First-principles data

crystal  symmetry  system  method  remark  conduction-band effective mass [mₑ]
yttrium aluminum chloride YAlCl₆  C2, #5  (001)-plane biaxial strain: +2%, cell clamped out of plane  r2SCAN+D3(BJ)  doubtful  1.49
scandium sesquisulfide  Fddd, #70  at 0.5 GPa  r²SCAN  doubtful  0.48
NbO₈P₂Rb  C2/m, #12  -  r²SCAN  doubtful  1.37
O₄PtSi₂  P2₁/c, #14  -3% strain applied along the [100] axis  r2SCAN+rVV10  -  0.65
C6H3F3  C2/c  at 4.5 GPa  r2SCAN+D3(BJ)  -  2.92
C₄Ca₃MgN₈  R3̄m, #166  -  LDA  -  0.59
ClCs₃F₅Rh  Cm, #8  using the Rb₃RhClF₅ cell parameters  r²SCAN  doubtful  3.44
Pt₂S₆SeTeZr₂  P1, #1  -  HSE06+D3(BJ)  doubtful  0.36
Ba₂FInO₃  P4/nmm, #129  -  r²SCAN  -  0.38
C₄H₁₀Se  P2₁, #4  at 2 GPa  HSE06+D3(BJ)  doubtful: the cell isn't fully relaxed  0.92
C₃H₃BrO₂  Cmc2₁, #36  at 4 GPa  r2SCAN+rVV10  doubtful  2.48
naphthalene (C₁₀H₈)  -  at 1.5 GPa  rVV10  -  2.78